Calculated properties

When orthorhombic Au₄GeIn₃ [Pmm2, no. 25] is calculated with r2SCAN, the zz component of the Ge electric-field-gradient tensor in its principal axis system is 3.24 ×10²¹ V/m², the asymmetry parameter of the electric field gradient at Ge is 0.20, the magnitude of the Ge quadrupole coupling constant is 15.3 MHz and the highest Ge NQR frequency is 2.55 MHz. We ran r2SCAN on monoclinic Au₂Cu₆Ga [C2/m, no. 12] and found that its Cu 3d contribution to N(EF) in states per eV per Cu atom is 0.089, its Au 5d contribution to N(EF) in states per eV per Au atom is 0.089, its Ga 4s contribution to N(EF) in states per eV per Ga atom is 0.11 and its Ga 4p contribution to N(EF) in states per eV per Ga atom is 0.47. We ran r2SCAN on Rb2TiSi6O15 [Cc] and found that its second-order elastic constant C11 is 118 GPa, its second-order elastic constant C12 is 3.1 GPa, its second-order elastic constant C13 is 25.8 GPa, its second-order elastic constant C22 is 85.8 GPa, its second-order elastic constant C23 is 6.9 GPa and its second-order elastic constant C33 is 108 GPa. We ran r2SCAN on tetragonal AgF₅Li [I4̄, no. 82] and found that its average Bader volume per Li atom is 3.2 Å³, its average Bader volume per Ag atom is 10.7 Å³ and its average Bader volume per F atom is 15.0 Å³. When tetragonal BaCdFP [P4/nmm, no. 129] is calculated with r²SCAN shifted to the HSE06 gap, the calculated absorption onset energy minus bandgap is 0.54 eV, the direct absorption onset at α = 10 μm⁻¹ is 2.90 eV, the α_dir(589 nm) is 0.037 per μm and the limiting efficiency of a 0.5-micrometre-thick solar cell based on the direct absorption spectrum is 10.7 %. We ran r2SCAN on hexagonal Au₉Ga₁₃Sr₄ [P6̄m2, no. 187] and found that its calculated Eg is 0.0 eV. When rhombohedral BLa₂Pt₆Zn [R3̄m, no. 166] is calculated with r2SCAN, the La 5d contribution to N(EF) in states per eV per La atom is 0.34, the La 4f contribution to N(EF) in states per eV per La atom is 0.035, the Pt 5d contribution to N(EF) in states per eV per Pt atom is 0.13, the Zn 3d contribution to N(EF) in states per eV per Zn atom is 0.007 and the B 2p contribution to N(EF) in states per eV per B atom is 0.23. When HfFe3B2 [P6/mmm] is calculated with r2SCAN, the second-order elastic constant C11 is 445 GPa, the second-order elastic constant C12 is 144 GPa, the second-order elastic constant C13 is 157 GPa, the second-order elastic constant C33 is 320 GPa and the second-order elastic constant C44 is 131 GPa. We ran r²SCAN+rVV10 on monoclinic FeSe₂Tl [C2/m, no. 12] and found that its second-order elastic constant C44 is 10.7 GPa, its second-order elastic constant C55 is 8.9 GPa, its second-order elastic constant C66 is 6.8 GPa, its second-order elastic constant C15 is 1.0 GPa, its second-order elastic constant C25 is 0.4 GPa and its second-order elastic constant C35 is -2.6 GPa. We ran r2SCAN on orthorhombic BaMg₂Zn₆ [Immm, no. 71] and found that its Ba 5p PDOS per atom integrated over occupied states is 6.0, its DOS-weighted average of E − EF over occupied Ba 5p states is -13.85 eV, its Zn 3d PDOS per atom integrated over occupied states is 10 and its DOS-weighted average of E − EF over occupied Zn 3d states is -7.52 eV. When monoclinic Li₃Mn₂PuS₆ [C2/m, no. 12] is calculated with HSE06, the calculated Eg (one spin channel) is 3.40 eV. When orthorhombic Sc₃Te₂ [Pnma, no. 62] is calculated with HSE06, the calculated SOC-corrected band gap is 0.00 eV.